## Nb2AlC MAX phase [P63/mmc], Sn substituting for Al, 25% Sn
WC results
DOS near E$_F$ (about ±0.4 eV): 0.416 states/eV per atom

## Mo2P3 [P-6m2], neutral Mo vacancy, 35-atom cell
DFT-r2SCAN results
DOS near E$_F$ (about ±0.4 eV): 0.281 states/eV per atom

## HfTaN2 [P-3m1], Zr substituting for Hf, 1 in 9
SOGGA results
DOS near E$_F$ (about ±0.4 eV): 0.406 states/eV per atom

## Ta$_2$CrC$_3$ [P$\bar{3}$m1]
DFT-HSE06 results
DOS near E$_F$ (about ±0.4 eV): 0.184 states/eV per atom
spin polarisation in the vicinity of the Fermi level: -1.90 %
maximum site-projected spin moment: 2.522 μ_B

## TaWMo$_4$P$_6$ [P1], neutral Mo vacancy ($\mathrm{V_{Mo}}$) (site 4 of 4), 36-atom cell
DFT-r2SCAN results
DOS near E$_F$ (about ±0.4 eV): 0.385 states/eV per atom

## Zr6BiSb [Pm-3], Ag substituting for Bi, 1 in 4
DFT-HSE06 results
DOS near E$_F$ (about ±0.4 eV): 0.973 states/eV per atom

## Mo$_5$B$_2$P [Fmmm]
DFT-PBEsol results
DOS near E$_F$ (about ±0.4 eV): 0.640 states/eV per atom

## CaRh$_4$P$_3$ [P4/mmm], neutral Rh vacancy ($\mathrm{V_{Rh}}$), 32-atom cell
SCAN+rVV10 results
DOS near E$_F$ (about ±0.4 eV): 0.366 states/eV per atom

## NbWIr$_2$ [Pmmm], neutral Ir on the W site ($\mathrm{Ir_{W}}$), 32-atom cell
MS1 results
DOS near E$_F$ (about ±0.4 eV): 0.660 states/eV per atom

## Sr$_2$CaAl$_9$ [R$\bar{3}$m], neutral Al vacancy ($\mathrm{V_{Al}}$) (site 1 of 3), 48-atom cell
DFT-r2SCAN results
DOS near E$_F$ (about ±0.4 eV): 0.368 states/eV per atom

## NiRu$_2$Si$_2$ [Pmma]
DFT-PBEsol results
DOS near E$_F$ (about ±0.4 eV): 0.830 states/eV per atom

## Sr2Rh4Ga3Sn [P-4m2], neutral Sn-on-Ga antisite (5-fold site), 30-atom cell
BLYP results
DOS near E$_F$ (about ±0.4 eV): 0.458 states/eV per atom

## TaNbRu$_6$ [P4/mmm]
DFT (LDA) results
DOS near E$_F$ (about ±0.4 eV): 1.118 states/eV per atom

## Ta$_2$NbSiC$_4$ [P3m1], C-site Ge ($\mathrm{Ge_{C}}$) (next to 1 Nb and 3 Ta), 1 in 16
HISS results
DOS near E$_F$ (about ±0.4 eV): 0.290 states/eV per atom

## WSnS$_4$ [Pmmn]
DFT (LDA) results
remark: doubtful: it relaxed to a cell whose proportions differ from the given one's by over 8%
DOS near E$_F$ (about ±0.4 eV): 0.362 states/eV per atom

## Zr2C [P-3m1]
DFT-PBEsol results
DOS near E$_F$ (about ±0.4 eV): 0.828 states/eV per atom

## Pd$_7$Ge [Fm$\bar{3}$m]
DFT-r2SCAN results
DOS near E$_F$ (about ±0.4 eV): 1.090 states/eV per atom

## W5GeSi9 [I4mm]
DFT-PBEsol results
DOS near E$_F$ (about ±0.4 eV): 0.143 states/eV per atom

## NbVMo2 [Fm-3m], neutral Nb vacancy, 32-atom cell
DFT-r2SCAN results
DOS near E$_F$ (about ±0.4 eV): 0.787 states/eV per atom

## Ta$_3$In$_2$Se$_6$ [C2], neutral In on the Ta site ($\mathrm{In_{Ta}}$) (site 2 of 2), 33-atom cell
DFT-PBEsol results
DOS near E$_F$ (about ±0.4 eV): 0.227 states/eV per atom

## La$_2$Zn$_4$GaAl$_3$ [C222], La-site Y ($\mathrm{Y_{La}}$), 1 in 6
DFT-HSE06 results
DOS near E$_F$ (about ±0.4 eV): 0.247 states/eV per atom

## CoPd$_2$Ni$_9$ [P4/mmm], neutral Pd on the Ni site ($\mathrm{Pd_{Ni}}$) (site 2 of 4), 48-atom cell
r2SCAN+rVV10 results
DOS near E$_F$ (about ±0.4 eV): 1.101 states/eV per atom
spin polarisation in the vicinity of the Fermi level: -73.92 %
total magnetic moment per cell: 38.62 μ_B
maximum site-projected spin moment: 2.110 μ_B

## HfNiCuIn [F$\bar{4}$3m], Hf-site Sc ($\mathrm{Sc_{Hf}}$), 1 in 8
DFT-HSE06 results
remark: doubtful: the average over energy may be far from the value at the Fermi level itself, and can even change the other way
DOS near E$_F$ (about ±0.4 eV): 0.304 states/eV per atom

## Zr$_3$AlO [Cmcm], neutral Al self-interstitial ($\mathrm{Al_{i}}$), 30-atom cell
DFT (LDA) results
DOS near E$_F$ (about ±0.4 eV): 0.627 states/eV per atom

## HfNb6MoN8 [Pmm2], Ta substituting for Nb (site 3 of 6), 1 in 12
DFT-r2SCAN results
DOS near E$_F$ (about ±0.4 eV): 0.236 states/eV per atom

## La$_2$Ir$_3$CuAl$_4$ [C222], Al-site Zn ($\mathrm{Zn_{Al}}$) (site 2 of 3), 1 in 12
optB88-vdW results
DOS near E$_F$ (about ±0.4 eV): 0.650 states/eV per atom

## PdFeCu$_3$Ni$_2$ [P1]
DFT-PBEsol results
DOS near E$_F$ (about ±0.4 eV): 0.790 states/eV per atom
spin polarisation in the vicinity of the Fermi level: -44.66 %
maximum site-projected spin moment: 2.862 μ_B
E$_{mix}$ (ref. PdCu$_4$Ni$_2$ and PdFe$_4$Ni$_2$, both P$\bar{1}$): 12.65 meV atom⁻¹

## Pd$_3$Hg$_4$ [Immm]
DFT-PBEsol results
DOS near E$_F$ (about ±0.4 eV): 0.331 states/eV per atom

## TiMo$_5$Al$_2$ [P$\bar{4}$m2]
DFT-PBEsol results
DOS near E$_F$ (about ±0.4 eV): 0.651 states/eV per atom
modulus of rigidity (Hill average): 115.3 GPa
Hill Young's modulus E$_H$: 294.0 GPa
elastic stiffness c11: 424.4 GPa
elastic stiffness c12: 116.8 GPa
elastic stiffness c13: 120.3 GPa

## Nb48Te15Br [Pm-3]
HSE12s results
DOS near E$_F$ (about ±0.4 eV): 0.461 states/eV per atom

## Hf5Fe2Au [I4/mcm], neutral Au vacancy, 32-atom cell
DFT-PBEsol results
DOS near E$_F$ (about ±0.4 eV): 0.919 states/eV per atom

## K$_3$ZrNb$_2$O$_9$ [P$\bar{3}$m1], neutral interstitial N atom ($\mathrm{N_{i}}$), 30-atom cell
DFT-HSE06 results
remark: doubtful: the average over energy may be far from the value at the Fermi level itself, and can even change the other way
DOS near E$_F$ (about ±0.4 eV): 0.088 states/eV per atom